First-principles data

We ran PBEsol+DMFT on NiPtF6 (R-3, rhombohedral) and found that its largest lasting moment of a d shell in the paramagnet is 1.907 μB and its largest instantaneous moment of a d shell is 1.935 μB.
We ran PBEsol+DMFT on FePd2Cu (P4/mmm, tetragonal) (+0.75% uniaxial strain along [001]) and found that its largest lasting moment of a d shell in the paramagnet is 2.876 μB and its largest instantaneous moment of a d shell is 3.001 μB.
When ScPd2Ga (P6_3/mmc, hexagonal) is calculated with PBEsol+DMFT, the largest lasting moment of a d shell in the paramagnet is 0.008 μB, the largest instantaneous moment of a d shell is 0.734 μB and the mass enhancement of the quasiparticles is 1.007.
We ran PBEsol+DMFT on VH (Cccm) and found that its largest lasting moment of a d shell in the paramagnet is 0.100 μB, its largest instantaneous moment of a d shell is 1.819 μB and its mass enhancement of the quasiparticles is 1.260.
When LaMn2O6 (P-31m, trigonal) is calculated with PBEsol+DMFT, the largest lasting moment of a d shell in the paramagnet is 2.451 μB and the largest instantaneous moment of a d shell is 2.802 μB.
We ran PBEsol+DMFT on Ru4PtAl5 (P4/mmm, tetragonal) (on the lattice of Co4PtAl5) and found that its largest lasting moment of a d shell in the paramagnet is 0.090 μB, its largest instantaneous moment of a d shell is 1.344 μB and its mass enhancement of the quasiparticles is 1.131.
When Ca2PdInN (P4/mmm, tetragonal) is calculated with PBEsol+DMFT, the largest lasting moment of a d shell in the paramagnet is 0.026 μB, the largest instantaneous moment of a d shell is 0.712 μB and the mass enhancement of the quasiparticles is 1.007.
We ran PBEsol+DMFT on Cr2MoFe (Fm-3m, cubic) (on the lattice of V2MoFe) and found that its largest lasting moment of a d shell in the paramagnet is 1.592 μB and its largest instantaneous moment of a d shell is 2.273 μB.
When NbWS2Te2 (P3m1, trigonal) is calculated with PBEsol+DMFT, the largest lasting moment of a d shell in the paramagnet is 0.299 μB, the largest instantaneous moment of a d shell is 1.727 μB and the mass enhancement of the quasiparticles is 1.163.
We ran PBEsol+DMFT on CoPdCu2N (P4/mmm, tetragonal) (remark: doubtful: differences from other cells or methods may come from unequal k-meshes, smearings or other settings) and found that its largest lasting moment of a d shell in the paramagnet is 1.318 μB and its largest instantaneous moment of a d shell is 1.677 μB.
We ran PBEsol+DMFT on NbVAl (Imma) and found that its largest lasting moment of a d shell in the paramagnet is 0.286 μB, its largest instantaneous moment of a d shell is 1.912 μB and its mass enhancement of the quasiparticles is 1.229.
We ran PBEsol+DMFT on corundum-type V2O3 (R-3c) (-3.6% biaxial strain in the (10-10) plane) and found that its largest lasting moment of a d shell in the paramagnet is 1.557 μB, its largest instantaneous moment of a d shell is 2.033 μB and its mass enhancement of the quasiparticles is 4.566.
We ran PBEsol+DMFT on LiNi2IO6 (R3, rhombohedral) and found that its largest lasting moment of a d shell in the paramagnet is 1.891 μB and its largest instantaneous moment of a d shell is 1.924 μB.
When niobium diboride (I4_1/amd, tetragonal) is calculated with PBEsol+DMFT, the largest lasting moment of a d shell in the paramagnet is 0.075 μB, the largest instantaneous moment of a d shell is 1.676 μB and the mass enhancement of the quasiparticles is 1.057.
When rock salt chromium nitride is calculated with PBEsol+DMFT, the largest lasting moment of a d shell in the paramagnet is 2.784 μB and the largest instantaneous moment of a d shell is 3.004 μB.
When hexagonal InFeO3 (P6_3/mmc, hexagonal) is calculated with PBEsol+DMFT (remark: not the ground state), the largest lasting moment of a d shell in the paramagnet is 4.680 μB and the largest instantaneous moment of a d shell is 4.709 μB.